Calculated properties

Task: estimate the r²SCAN result for Al2La3Si4 (space group C2/m).
Answer: ε2 at 3 eV excluding the intraband (Drude) term 18 and ε2 at 5 eV excluding the intraband (Drude) term 8.9

Task: estimate the r²SCAN result for AuPd8Ti2 (space group C2/m).
Answer: plasma frequency 3.46 eV, rms band velocity at the Fermi level 3.47 ×10⁵ m/s, ρ0λ product 15.6 ×10⁻¹⁶ Ω m², ħω_p,min 3.31 eV, Drude plasma energy (maximum over directions) 3.54 eV and ρ0λ along the best axis 13.9 ×10⁻¹⁶ Ω m²

Q: What does r²SCAN give for Al2ZnPdIr2Zr3 (space group Amm2)?
A: The formation energy from the elements is -0.9 eV atom⁻¹.

Task: estimate the r2SCAN+rVV10 result for In4KBr5 (space group I4/m).
Answer: Br 4p-band center vs. VBM (occupied states) -2.95 eV

Q: What does r²SCAN give for Ni2As (space group Cmc21)?
A: The cell volume per atom is 12 Å3/atom.

Task: estimate the r²SCAN result for WSb2S (space group C2/m).
Answer: n(S 3p) per atom summed over filled states 4.3 and barycentre of the filled part of the S 3p band referenced to the Fermi energy -4.75 eV

Task: estimate the r²SCAN result for CuMg4 (space group I4/m).
Answer: minimum magnesium–copper bond distance d_min 2.72 Å

Task: estimate the r²SCAN result for Cs2MnFeC6N6 (space group Fm-3m).
Answer: incompressibility 55 GPa